* niobium copper phosphide Nb$_{6}$CuP$_{2}$ (P$\bar{6}$2m, #189): HSE06 formation energy per atom -0.51 eV/atom
* Ag-Bi-Sn compound Ag$_{12}$Bi$_{3}$Sn (P4/mmm, #123): vdW-DF formation energy per atom 0.09 eV/atom